First-principles data

Formula & Space group & Theory & Computed electronic band gap [eV] \\
\hline
orthorhombic PdPtGeSi & No. 26 & HSE06 hybrid DFT & 0.00 \\
orthorhombic Hf2TiSi6 & No. 21 & HSE06 hybrid DFT & 0.00 \\
orthorhombic InAl3P2As2 & No. 25 & r2SCAN meta-GGA & 1.68 \\
orthorhombic gallium arsenate (GaAsO4) & No. 20 & PBE0 & 6.26 \\